Simulation summary

Task: estimate the transition-state theory on optB88-vdW//r²SCAN+rVV10 result for the reaction [CH3O3S]* + HfCl4 → Cl* + [CH3O3S]HfCl3* at a full inhibitor layer of methanesulfonic acid (bound by MeSO3H → CH3SO3* + ½ H2; 5.4 per nm²) on Cu (111), bare (in-plane cell area 1.48 nm², pressure of the gas 10 Pa) (remark: not checked against measurements; the reference layer relaxed to a lower form; with estimated vibrations).
Answer: log10 of the rate constant of the reaction from the adsorbed state in s⁻¹ (250 °C) -0.1

Q: What does PBEsol + defect scattering theory give for W on a lattice site (W_{Ir}) in cubic Ir (iridium) (Fm-3m) (remark: spin-orbit coupling would change it)?
A: The residual resistivity in the dilute limit is 2.01 μΩ cm per at.%.

Task: estimate the r²SCAN ΔSCF on r²SCAN+rVV10 geometries result for a C atom (in C10H24MoN3; bonded to 3 H and N; one of 2 alike) of reacted Mo(NtBu)2(NMe2)2 (split into C10H24MoN3 (on Mo) and C2H6N (on Mo)) on bare (110)-oriented molybdenum surface (coverage = 0.65/nm2) (remark: its lab check passed, but had no case like this; other products may be lower).
Answer: core-level C 1s binding energy (from the Fermi level, calibrated to one measured line) 285.49 eV

Task: estimate the r²SCAN ΔSCF on HSE06 geometries result for an O atom (bonded to 2 Si at 1.61 to 1.62 Å with an angle of 130°; 6.7 Å into the amorphous SiO2 from the interface) in a stack of monoclinic HfO2(001) on amorphous SiO2 (remark: atoms' shifts narrowly missed their lab check; one small model of the interface; includes this model's interface dipole).
Answer: core-level O 1s binding-energy shift (relative to the mean line inside the monoclinic HfO2) 1.80 eV